First-principles data

| Compound | Space group | Functional | Absorption of a small sphere in water (400 to 700 nm) [μm²/μm³] | Absorption of a small sphere in water (700 to 1350 nm) [μm²/μm³] |
|---|---|---|---|---|
| orthorhombic Mg2In | Immm | DFT (r2SCAN) | 5.1 | 2.2 |